When interstitially dissolved O at the (101)[010] symmetric tilt boundary in θ-CuAl2 (solute coverage of one atom per 0.92 nm²) is calculated with RPBE (remark: not checked against measurements; a lower structure of the clean boundary exists), the most negative segregation energy from an interstitial site in bulk CuAl2 (negative if segregation is favoured) is -0.51 eV.